Simulation summary

Task: estimate the harmonic transition-state theory on optB88-vdW//rev-vdW-DF2 result for SiH4* → SiH3* + H* on Si-terminated Mo3Si(110) with 8.9 Si/nm² preadsorbed (1.35 nm² cell) (remark: the same calculation in rev-vdW-DF2 missed its lab check on clean surfaces' barriers).
Answer: log10 k_fwd (s⁻¹) at 200 °C 5.4, log10 k_fwd (s⁻¹) at 300 °C 6.4, log10 k_fwd (s⁻¹) at 400 °C 7.1, log10 of the reverse reaction rate per site in s⁻¹ at unit coverages and 300 °C 0.7 and base-10 logarithm of the reactive sticking coefficient at 300 °C -4.4

Task: estimate the LAK on r²SCAN geometries result for an O atom (bonded to 1 In, 1 Ga and 1 Zn; 3.10 Å from the defect) at interstitial H (charge -1; as H on metal; nearest metals Zn at 1.8 Å, In at 2.0 Å, Zn at 2.6 Å, Ga at 2.8 Å and Ga at 2.9 Å) in amorphous In-Ga-Zn oxide (In:Ga:Zn = 1:3:2) (remark: such values missed their lab check; a learned potential made the glass; usually not the lowest form at this charge).
Answer: ¹⁷O C_Q 4.22 MHz

Task: estimate the r²SCAN+rVV10 result for a single Fe adatom at an A step (with a square microfacet) of Ru(0001) (remark: this method missed its lab check on barriers; the slab's magnetism may be an artefact).
Answer: upper-terrace diffusion barrier (hopping) 0.229 eV, ledge diffusion barrier, hopping at the foot of the step 0.649 eV, E_a for step descent by hopping (initial state at the upper step edge) 0.616 eV, Ehrlich-Schwoebel (ES) barrier, hopping mechanism, as descent saddle minus terrace saddle 0.653 eV, downhill exchange barrier at the step, from the upper edge 0.653 eV and ESB for descent by exchange (descent transition state relative to terrace transition state) 0.689 eV

Task: estimate the RPBE//rev-vdW-DF2 result for the reaction Ni(iPr-dad)2(g) + 24 H2O(g) → Ni(s) + 12 CO2(g) + 4 HCN(g) + 38 H2(g) (iPr-dad: 1,4-diisopropyl-1,4-diazabutadiene) (remark: this method missed its lab check, putting depositions too far uphill).
Answer: electronic energy of reaction 17.53 eV, Gibbs free energy change at 200 °C for gaseous reactants and products each at 1 bar -6.31 eV, Gibbs free energy change at 300 °C for gaseous reactants and products each at 1 bar -9.76 eV and Gibbs free energy change at 400 °C for gaseous reactants and products each at 1 bar -13.30 eV

Task: estimate the HISS result for a-InGaZnO (In:Ga:Zn = 5:1:6) with one O atom replaced by Cl (at an O site originally bonded to Zn at 1.94 Å, Zn at 1.97 Å, Zn at 2.03 Å, In at 2.10 Å) (remark: a learned potential made the glass; not checked against measurements; one site in one model; includes a lasting rearrangement of the glass).
Answer: Fermi level, counted upwards from the conduction band minimum, at which the ion takes two electrons and parts into a neutral O vacancy and a distant ion (charge +1) 0.77 eV

Q: What does r²SCAN give for S bound to the Mo vacancy in molybdenum disilicide (I4/mmm, tetragonal) (S next to 5 Si, including the vacancy's formation, S taken from S2 gas, removed Mo referred to the pure element) (remark: not checked against measurements; vacancy energies converge slowly with the cell's size in this crystal)?
A: The solution energy without ZPE correction is 5.13 eV and the E_sol (with ZPE) is 5.16 eV.

Q: What does r²SCAN + one-dimensional multiphonon theory with HSE06 coupling give for a vacancy of Hf next to a vacancy of O in monoclinic HfO2 (P21/c) (on the O site with 3 Hf neighbours at a mean 2.08 Å, net spin 0 μB at charge -2 and 1 μB at charge -3, in a metastable form at charge -3) (remark: such values missed their lab check badly, and real capture can be far faster)?
A: The electron-capture cross section of the -2 charge state at 300 K, direct multiphonon process is 4.1e-23 cm².

Task: estimate the r²SCAN result for a vacancy–Mg defect pair (V_O–Mg_Si) in low quartz (silica) (net spin 1 μB at charge -1 and 0 μB at charge -2, in a metastable form at charge -2) (remark: such energies were too low in their lab check).
Answer: E_em^vert (e⁻ capture, initial q = -1) 0.30 eV, Franck-Condon photoionization energy for electron release from charge -2 3.68 eV, vertical emission energy for radiative hole capture at charge state -2 2.92 eV and vertical excitation energy from the VBM to the defect level, initial charge state -1 6.31 eV

Q: What does ωB97M-V//r²SCAN+rVV10 give for the ligand transfer F* + SiHCl(CH3)2 → H* + SiFCl(CH3)2, which hands H to a top Mg atom (originally bonded to 5 F) on MgF2(110) (1.58 nm² cell) (remark: r2SCAN+rVV10 missed its lab check on barriers; a lower path may exist; the barrier may be largely the molecule's release from another site)?
A: The activation barrier relative to the adsorbed state is 1.57 eV, the saddle-point energy relative to the separated reactants is 0.58 eV and the energy barrier of the back reaction from an intermediate is 0.05 eV.

Task: estimate the r²SCAN+rVV10 on rev-vdW-DF2 geometries result for an ordered monolayer of the amine C8H19N (R-NH2 → RNH2*, R = octyl) on clean GaN(10-10) surface (3.04 molecules per nm², 1 per cell) (remark: not checked against measurements; protons moved, so the layer isn't quite the equation's product).
Answer: monolayer formation energy per molecule from the uncoated substrate and the vapor (negative values favorable) -2.88 eV

Task: estimate the HSE06 on r²SCAN geometries result for an In atom (bonded to 5 O and 1 H; to 6 O without the defect; 1.95 Å from the defect) at an O vacancy holding two H (charge 0; as two H on metals; the missing O was bonded to 3 In and 1 Ga; nearest metals Ga at 2.1 Å, In at 2.2 Å, In at 2.2 Å, In at 2.3 Å and In at 3.6 Å) in amorphous In-Ga oxide (In:Ga = 3:1) (remark: such values missed their lab check, which had only other elements; a learned potential made the glass).
Answer: ¹¹⁵In C_Q 96 MHz

Task: estimate the DD-PBE0 result for Cl interstitial in amorphous In-Ga-Zn-O (In:Ga:Zn = 2:1:1) (at a site where it rests at charge -1 as a chloride ion, with Cl bonded to Zn at 2.42 Å, In at 2.55 Å, Zn at 2.69 Å, Fermi level at the conduction band minimum, against ½Cl2) (remark: a learned potential made the glass; not checked against measurements; one site in one model).
Answer: formation energy in charge state -1 -1.36 eV